{"formula": "reaction Mo(CO)2(PH3)(g) + e⁻ → Mo(CO)2⁺(g) + PH3(g) + 2e⁻", "xc": "B2GP-PLYP-D3(BJ)//ωB97X-D3(BJ)", "remark": "not checked against measurements", "thermochemical threshold energy at 0 K [eV]": 9.31}
{"formula": "methylated amorphous SiO2 (a model of SiOCH), with 2.8 Si-CH3 and 1.4 OH per nm²", "case": "bis(2,4-dimethylpentadienyl)ruthenium adsorbed on a full inhibitor layer of bis(dimethylamino)dimethylsilane (bound by SiMe2(NMe2)2 + H* → SiC4H12N* + C2H7N; 0.7 per nm²), 1.45 nm² cell", "xc": "transition-state theory on ωB97M-V//r2SCAN+rVV10", "remark": "not checked against measurements; one patch of a glass that a learned potential made; the slab may have a lower form; with estimated vibrations", "Arrhenius activation energy of molecular desorption (250 °C) [eV]": 0.72, "log10 of the rate constant of molecular desorption in s⁻¹ (150 °C)": 10.3, "log10 of the rate constant of molecular desorption in s⁻¹ (250 °C)": 12.0, "log10 of the rate constant of molecular desorption in s⁻¹ (350 °C)": 13.1}
{"formula": "wz-GaN:Zn,Si with 25% Zn and 25% Si as percentages of all cation sites", "case": "stress-free, one quasi-random Ga24Zn12Si12N48 cell, single domain", "xc": "GGA-PBEsol", "remark": "not checked against measurements", "elastic constant C11 [GPa]": 335, "elastic constant C12 [GPa]": 128, "elastic constant C13 [GPa]": 100, "elastic constant C33 [GPa]": 380, "elastic constant C44 [GPa]": 90}
{"formula": "RhH(CO) adsorbed on the Rh (111) facet", "xc": "rev-vdW-DF2", "shortest bond from adsorbate Rh to surface Rh [Å]": 2.49, "shortest bond from adsorbate C to surface Rh [Å]": 2.02, "shortest bond from adsorbate H to surface Rh [Å]": 1.84, "Rh-O bond length within the adsorbate [Å]": 2.20, "C-O bond length within the adsorbate [Å]": 1.24, "Rh-H bond length within the adsorbate [Å]": 1.67}